Calculated properties

the reaction Si3H8* → SiH3SiHSiH3* + H* on Si-terminated tetragonal MoSi2(112) / rev-vdW-DF2 (remark: not checked against measurements) / reaction energy relative to isolated adsorbed species, without coadsorbate interactions -1.22 eV
HI* + F* → HF* + I* on W(110) / rev-vdW-DF2 (remark: not checked against measurements) / reaction energy relative to isolated adsorbed species, without coadsorbate interactions -0.78 eV
H-terminated Si(001)-(2×1) under +1.5% in-plane strain, reaction H* + H* → H2(g) (recombinative desorption) at the two atoms of one dimer (Si-H and Si-H), periodic surface cell, 2.44 nm² / r²SCAN+rVV10 (remark: not checked against measurements) / energy change of reaction, final state = separated products 2.21 eV / ΔE_r to the adsorbed product state, prior to desorption 2.17 eV / product desorption energy 0.04 eV
amorphous SiO₂ with one OH group per six Si atoms (Si₃₆O₇₅H₆ model), reaction Si-OH + H2 → Si-H + H2O of one molecule with one Si-OH bond, search over bonds of this kind, lowest result / r²SCAN+rVV10 (remark: this method missed its lab check on reaction energies; the glass is a bond-switching model) / overall reaction energy from the separated molecule and glass to the reacted glass and gaseous by-product (negative if exothermic) 1.03 eV
CH₃CCH(a) → CH₂CCH(a) + H(a) on the Mo(111) facet / optB88-vdW//rev-vdW-DF2 (remark: not checked against measurements) / reaction energy relative to isolated adsorbed species, without coadsorbate interactions -0.36 eV
the reaction Ti(C2H5)F3* + H* → TiF3* + C2H6* on Al-terminated γ-TiAl(110) / r²SCAN+rVV10//rev-vdW-DF2 (remark: this method puts whole depositions too far uphill; the energy of spin polarization is rev-vdW-DF2's; the slab's lower magnetic state isn't used) / reaction energy relative to isolated adsorbed species, without coadsorbate interactions 0.69 eV
β-Si₃N₄(0001) terminated with 6.0 NH₂ and 6.0 NH groups per nm², reaction N-H* + HfBr4 → N-HfBr3* + HBr (first ligand exchange), periodic surface cell, 1.50 nm² / rev-vdW-DF2//r²SCAN+rVV10 (remark: not checked against measurements) / reaction energy after desorption of the gaseous product, relative to the separated reactants 0.12 eV / reaction energy from separated reactants to separated products, best site found -0.60 eV / reaction energy from separated reactants to adsorbed products, before desorption -0.52 eV / product desorption energy 0.65 eV
amorphous SiO_x (x = 1.5) in a supercell of composition Si₄₄O₆₆, reaction Si-Si + H2O → Si-OH + H-Si of one molecule with one Si-Si bond, at one 2.41 Å bond picked for a low transition state, with the attacked Si bonded to 2 O and 2 Si, and the leaving Si to 4 Si at angles of 97°, 118° and 121° to the bond / r²SCAN on r²SCAN+rVV10 geometries (remark: the same calculation in r2SCAN+rVV10 missed its lab check on reaction energies; the glass is a bond-switching model) / ΔE_r with respect to the isolated gas molecule and the empty glass host (exothermic if < 0) -0.14 eV
breakdown of CHNH₂ already adsorbed on iridium (111) into NH₂* and CH* / RPBE//rev-vdW-DF2 (remark: not checked against measurements) / reaction energy relative to isolated adsorbed species, without coadsorbate interactions -0.25 eV
bare Ru(0001), reaction Ru(chd)(CO)3 → C9H7O3Ru* + H* (by C-H scission; Ru(chd)(CO)3 = tricarbonyl(1,3-cyclohexadiene)ruthenium) at a full inhibitor layer of butanal (bound by butanal → C4H7O* + ½ H2; 3.8 per nm²), less one molecule per cell,, 1.57 nm² cell / optB88-vdW//r²SCAN+rVV10 (remark: not checked against measurements; the inhibitors move aside, over an unknown barrier) / reaction energy with the products still adsorbed, referenced to the separated reactants -1.44 eV
CH₃C(CH₃)N(a) → CH₃C(CH₂)N(a) + H(a) on the Si-terminated (110) face of Mo₃Si / RPBE//rev-vdW-DF2 (remark: not checked against measurements) / reaction energy relative to isolated adsorbed species, without coadsorbate interactions 0.58 eV
bare C54 TiSi₂(001) surface, reaction MoCl5 → MoCl4* + Cl* at a full inhibitor layer of butanethiol (bound by BuSH → C4H9S* + H*; 5.1 per nm²), less one molecule per cell,, simulation cell cross-section 1.57 nm² / rev-vdW-DF2//r²SCAN+rVV10 (remark: not checked against measurements; the slab has a lower form) / reaction energy with the products still adsorbed, referenced to the separated reactants -0.63 eV
BCl* dissociation to B* and Cl* on the Cu(111) surface / rev-vdW-DF2 (remark: not checked against measurements) / reaction energy relative to isolated adsorbed species, without coadsorbate interactions 1.05 eV
amorphous HfO2 with 6.7 OH per nm², reaction [C4H9O3P]H* + Hf(NMe2)4 → [C4H9O3P]Hf(NMe2)3* + HNMe2 (Hf(NMe2)4 = tetrakis(dimethylamido)hafnium) at a full inhibitor layer of butylphosphonic acid (bound by BuPO3H2 + OH* → PC4H10O3* + H2O; 3.3 per nm²), less one molecule per cell,, 1.19 nm² cell / optB88-vdW//r²SCAN+rVV10 (remark: not checked against measurements; one patch of a glass that a learned potential made) / reaction energy with the products still adsorbed, referenced to the separated reactants -2.14 eV / overall energy change of reaction from isolated reactants to isolated products -1.15 eV
otherwise H-terminated Si(001)-(2×1) with nonrebonded SB steps, reaction Br* + H* → HBr(g) (recombinative desorption) at two neighbouring atoms of a step's edge (Si-Br and Ge-H), periodic surface cell, 4.73 nm² / rev-vdW-DF2//r²SCAN+rVV10 (remark: not checked against measurements; a state with two lone dangling bonds may have a lower, spin-polarized form; its electronic state is in doubt) / energy change of reaction, final state = separated products 2.79 eV
Al(C₂H₅)Cl* dissociation to AlCl* + C₂H₅* on Al₃Ta(110)-Al / r²SCAN+rVV10//rev-vdW-DF2 (remark: this method puts whole depositions too far uphill) / reaction energy relative to isolated adsorbed species, without coadsorbate interactions 0.77 eV
the reaction Al(CH3CH(CH2)CH3)Cl* → Al(CH3CH(CH2)CH3)* + Cl* on Al/Ir-terminated IrAl(110) / r²SCAN+rVV10//rev-vdW-DF2 (remark: this method puts whole depositions too far uphill) / reaction energy relative to isolated adsorbed species, without coadsorbate interactions 0.04 eV
Ti(CH₃CH(CH₂)CH₃)(CH₃)Cl₂* + H* → Ti(CH₃)Cl₂* + CH₃CH(CH₃)CH₃* on the Al-terminated Al₃Ti(110) surface / r²SCAN+rVV10//rev-vdW-DF2 (remark: this method puts whole depositions too far uphill; may include the slab's own magnetism) / reaction energy relative to isolated adsorbed species, without coadsorbate interactions -0.45 eV
methylated amorphous SiO2 (a model of SiOCH), with 2.8 Si-CH3 and 1.4 OH per nm², carrying the product of O-H* + RuCp2 → O-Ru(C5H5)* + CpH, reaction Ru(C5H5)* + H2 → RuH* + CpH, simulation cell cross-section 1.45 nm² / optB88-vdW//r²SCAN+rVV10 (remark: not checked against measurements; one patch of a glass that a learned potential made; the slab may have a lower form) / reaction energy with the products still adsorbed, referenced to the separated reactants -0.08 eV / overall energy change of reaction from isolated reactants to isolated products 3.18 eV / by-product desorption energy 3.26 eV
the reaction CH3C* → CH2C* + H* on N-terminated ε-TaN(10-11) / RPBE//rev-vdW-DF2 (remark: not checked against measurements) / reaction energy relative to isolated adsorbed species, without coadsorbate interactions -0.26 eV
elementary step CCC* → C2* + C* on CoSi₂(111) with Si termination / r²SCAN+rVV10//rev-vdW-DF2 (remark: not checked against measurements; the surface itself rearranges) / reaction energy relative to isolated adsorbed species, without coadsorbate interactions 0.43 eV
amorphous SiOCN with 11% H (modelled as Si40O40N18C10H14), reaction Si-C + HF → Si-F + H-C of one molecule with one Si-C bond, mean over 3 typical bonds / PBE0-D3(BJ) on r²SCAN+rVV10 geometries (remark: the same calculation in r2SCAN+rVV10 missed its lab check on reaction energies; the glass is a bond-switching model) / ΔE_r with respect to the isolated gas molecule and the empty glass host (exothermic if < 0) -0.47 eV
C–H bond cleavage in adsorbed cyclopentadiene to give adsorbed Cp and H on N/Ti-terminated TiN(100) / r²SCAN+rVV10//rev-vdW-DF2 (remark: not checked against measurements) / reaction energy relative to isolated adsorbed species, without coadsorbate interactions -0.53 eV
a-MoO₃ with 4.1 OH/nm² (Mo native oxide model), reaction O-H* + Ru(tmm)(CO)3 → O-Ru(CO)3(tmm·H)* (Ru(tmm)(CO)3 = tricarbonyl(trimethylenemethane)ruthenium) at a full inhibitor layer of 3-hexyne (bound by hexyne + H* → C6H11*; 2.7 per nm²), less one molecule per cell,, simulation cell cross-section 1.46 nm² / optB88-vdW//r²SCAN+rVV10 (remark: not checked against measurements; a surface atom is drawn up, over an unknown barrier; one patch of a glass that a learned potential made) / reaction energy with the products still adsorbed, referenced to the separated reactants -0.59 eV
SiICH₂CHCH₂* → SiCH₂CHCH₂* + I* on Co/Si-terminated CoSi(100) / rev-vdW-DF2 (remark: not checked against measurements) / reaction energy relative to isolated adsorbed species, without coadsorbate interactions 0.33 eV
surface step Nb(CH₃)₃Cl₂* + Si* ⟶ Nb(CH₃)₃Cl* + SiCl* on NbSi₂(101̄2) terminated by Si / r²SCAN+rVV10//rev-vdW-DF2 (remark: this method puts whole depositions too far uphill) / reaction energy relative to isolated adsorbed species, without coadsorbate interactions -0.70 eV
fluorinated anatase TiO2(101), with 5.2 terminal F and 5.2 bridging F per nm², etch step *TiF2 + HCl(g) → *TiF2-Cl + H (on 1 F) (HCl splitting its H-Cl bond), supercell cross-section 1.16 nm² / rev-vdW-DF2//r²SCAN+rVV10 (remark: not checked against measurements; other bonds change too; the product isn't quite the equation's) / relative energy of the product (separated reactants = 0) 0.06 eV
the reaction SiH4* → SiH3* + H* on Ni/Si-terminated NiSi(010) (axes b < a < c) / RPBE//rev-vdW-DF2 (remark: not checked against measurements; a pose with a barely broken bond is lower) / reaction energy relative to isolated adsorbed species, without coadsorbate interactions -0.51 eV
the reaction Ni(tmeda)Cl2* + AlH(CH3)2* → Ni(tmeda)Cl* + AlH(CH3)2Cl* on Al/Ni-terminated NiAl(110), tmeda: tetramethylethylenediamine / rev-vdW-DF2 (remark: this method puts whole depositions too far uphill) / reaction energy relative to isolated adsorbed species, without coadsorbate interactions -0.55 eV
amorphous Si₃₆N₂₂C₂₈H₅₄ (SiCN:H, [H] = 39 at.%), reaction Si-C + H2O → Si-OH + H-C of one molecule with one Si-C bond, single representative site, bond length 1.85 Å, nearest neighbors 1 H, 1 N and 2 C for the attacked Si and 1 H and 3 Si for the leaving C, whose other bonds lie at 106°, 110° and 116° to the breaking bond / r²SCAN+rVV10 (remark: this method missed its lab check on reaction energies; the glass is a bond-switching model) / ΔE_r with respect to the isolated gas molecule and the empty glass host (exothermic if < 0) 0.44 eV
borophosphosilicate glass (Si₂₈B₆P₄O₇₅, B:P:Si = 3:2:14), reaction Si-O + H2 → Si-H + H-O of one molecule with one Si-O bond, breaking one 1.6 Å bond, chosen for its low saddle-point energy, between an attacked Si with 4 O ligands and a leaving O linking 2 Si at an angle of 149° / rev-vdW-DF2 on r²SCAN+rVV10 geometries (remark: the same calculation in r2SCAN+rVV10 missed its lab check on reaction energies; the glass is a bond-switching model) / ΔE_r with respect to the isolated gas molecule and the empty glass host (exothermic if < 0) 0.93 eV
CH₃C(O)N(a) → CH₃CO(a) + N(a) on the Co(0001) facet / rev-vdW-DF2 (remark: not checked against measurements) / reaction energy relative to isolated adsorbed species, without coadsorbate interactions 0.17 eV